First-principles data

At the PBEsol level, the (11-20) surface of InAl3Sb4 (R3m) (11.1 Å film) shows an electron affinity of 4.31 eV.

According to r2SCAN, Fe substituting for Si (site 3 of 3) in SrSiO3 (P-1) (1 in 6) (remark: doubtful) has a calculated widest gap near the Fermi level of 1.418 eV.